| Compound | Space group | System | Method | Result | observed |
|---|---|---|---|---|---|
| Mo2FeB2 | P4/mbm, tetragonal | +2.4% biaxial strain in (110), no Poisson relaxation | WC | DOS near E_F (about ±0.2 eV) 0.566 states/eV per atom; spin polarization around the Fermi energy -26.56 %; maximum local spin moment 1.806 μ_B | - |
| Ba2Ag3Se2Te2 | I4/mmm, tetragonal | - | HSE | DOS near E_F (about ±0.2 eV) 0.099 states/eV per atom | - |
| ScPtAuCu | Pmmm | - | r²SCAN | DOS near E_F (about ±0.2 eV) 0.569 states/eV per atom; mean Fermi velocity ⟨v_F⟩ 4.354 10⁵ m/s | - |
| Ru2Pt2Ni5 | C2/m, monoclinic | constrained to the Fe2Pt2Ni5 lattice | GGA-PBEsol | DOS near E_F (about ±0.2 eV) 1.598 states/eV per atom; spin polarization around the Fermi energy -8.79 %; maximum local spin moment 0.272 μ_B | - |
| Hf3B2N | P-3m1 | +2.4% uniaxial strain along [0001] | r²SCAN+SOC | DOS near E_F (about ±0.2 eV) 0.321 states/eV per atom | - |
| TiCrIrZn | F-43m, cubic | -3% axial strain along [001] at fixed cross-section | WC | DOS near E_F (about ±0.2 eV) 0.277 states/eV per atom; mean Fermi velocity ⟨v_F⟩ 2.232 10⁵ m/s; spin polarization around the Fermi energy -69.32 %; maximum local spin moment 2.577 μ_B; magneto-crystalline anisotropy energy per atom (positive values indicate an easy axis) -0.084 meV per atom; MCA energy density (+ easy axis, − easy plane) -1.008 MJ/m³ | - |
| Mn3AlB4 | Pmmm, orthorhombic | +2% biaxial strain in (001), no Poisson relaxation | GGA-PBEsol | DOS near E_F (about ±0.2 eV) 0.512 states/eV per atom; spin polarization around the Fermi energy 27.90 %; maximum local spin moment 1.686 μ_B; magneto-crystalline anisotropy energy per atom (positive values indicate an easy axis) 0.017 meV per atom; MCA energy density (+ easy axis, − easy plane) 0.313 MJ/m³; orbital moment m_orb of the most strongly magnetic element -0.005 μ_B | - |
| B2 CoFe | Pm-3m, cubic | +4.5% biaxial strain in (110), no Poisson relaxation | LDA | DOS near E_F (about ±0.2 eV) 0.896 states/eV per atom; mean Fermi velocity ⟨v_F⟩ 3.325 10⁵ m/s; spin polarization around the Fermi energy -64.47 %; maximum local spin moment 2.722 μ_B; magneto-crystalline anisotropy energy per atom (positive values indicate an easy axis) -0.042 meV per atom; MCA energy density (+ easy axis, − easy plane) -0.585 MJ/m³ | unstrained Fe0.5Co0.5 (alloy): magnetic anisotropy constant -0.0068 MJ/m³ (293 K, K1); unstrained CoFe (ordered CsCl type, Pm-3m): ordered moment 3.05 μB (for Fe, approximate) |